Calculated properties

- NH2/NH-terminated β-Si3N4(0001) (6.0 NH2 nm⁻², 6.0 NH nm⁻²), band of the twist of NH2 bonded to two Si (mixed with the Mo-N stretch of N bonded to Mo and Si; Si-N stretch of N bonded to Mo and Si; one mode per cell) at the reacting site after the step N-MoF5* + N2H4 → N-MoF4(NHNH2)* + HF (earlier: MoF6 binds at N-H and loses F as HF; one surface proton had also moved), A_cell = 1.5 nm²: GGA-PBEsol (remark: not checked against measurements; the product may have lower forms; rough, from few k-points) in-plane IR intensity per cell (x + y) 190 km/mol
- amorphous In-Ga-Zn oxide (In:Ga:Zn = 1:1:4), O atom (neighbours Ga at 1.87 Å (which has 4 O), Ga at 1.91 Å (5 O), Zn at 2.02 Å (4 O)), defect-free, quenched sample 6, 1 eV broadening, energy scale calibrated to ZnO's measured peak: r2SCAN with half a core hole (remark: not checked against measurements; a learned potential made the glass) O K-edge absorption cross section at the 1st of 3 peaks 1.19 Mb, oxygen K-edge photoabsorption cross section at peak 2 of 3 1.22 Mb, photoabsorption cross-section σ at the 3rd of 3 O K-edge peaks 0.67 Mb
- bare monoclinic ZrO2(-111), C atom (bonded to 3 H and N; one of 6 alike) of intact adsorbed ZrCp(NMe2)3, coverage 0.75 per nm²: PBEsol ΔSCF on r2SCAN+rVV10 geometries (remark: its lab check passed, but had no case like this) C 1s binding energy (referenced to the vacuum level of the adsorbate-free surface, calibrated to one measured line) 290.55 eV
- reduction of [VOF5]²⁻ by e⁻ and H⁺ to [VF5(OH)]²⁻ in water: PBE0-D3(BJ)/SMD//B3LYP-D4 with no outer waters (remark: the same calculation in ωB97M-V/SMD missed its lab check; the method's mean absolute error on like measurements is 0.38 V) E⁰ vs. standard hydrogen electrode 0.96 V